Compound  Space group  System  Functional  Remark  Result
tetragonal Ba7Bi3O2  I4/mmm  -  OFR2  -  density of states within about 0.4 eV of the Fermi energy 0.492 states/eV per atom
Pt3Al  I4/mcm  -  r²SCAN  -  density of states within about 0.4 eV of the Fermi energy 0.479 states/eV per atom
tetragonal NbV4W5  P4/mmm  -  HSEsol  -  density of states within about 0.2 eV of the Fermi energy 0.667 states/eV per atom
tetragonal Rh2CoAl4  P4/mmm  V(Al)^0, 28-atom cell  GGA-PBEsol  -  density of states within about 0.4 eV of the Fermi energy 0.407 states/eV per atom
Mn4Al3GaGe4  I4mm  -  PET-OMat-S (machine-learned potential)  -  cell volume per atom 14.9 Å^3/atom
orthorhombic ordered ZnSe0.4Te0.6  Imm2  -  SevenNet-l3i5 (machine-learned potential)  -  bulk modulus 49 GPa
tetragonal SrNiGe3  I4mm  Fe(Ni), 1 in 5  HSE  -  density of states within about 0.4 eV of the Fermi energy 0.279 states/eV per atom
monoclinic H4MnO2Br2  C2/m  Mn(i)^0, 36-atom cell, from the pure elements  r²SCAN  not the ground state; doubtful: it includes the strain energy of another functional's geometry  formation energy 1.21 eV
tetragonal Ti3RuPd4  P4/mmm  (110) surface, 4.5 Å film  r²SCAN  -  surface energy per unit area 1.80 J m-2
CoFeNiO4  Imma  -  GGA-PBEsol  doubtful  density of states within about 0.4 eV of the Fermi energy 0.385 states/eV per atom; near-E_F spin polarization -40.48 %; largest local magnetic moment (spin contribution) 3.256 Bohr magnetons
monoclinic In2Sb4Se4Te5  Cm  isolated sheet, 1 layer  HSE06+D3(BJ)  -  electron affinity χ 4.68 eV
monoclinic Ag2FeSiS4  Pc  -  PBEsol+DMFT  -  maximum long-time d-shell magnetic moment in the paramagnetic phase 3.280 Bohr magnetons; largest unscreened (instantaneous) d-shell local moment 3.358 Bohr magnetons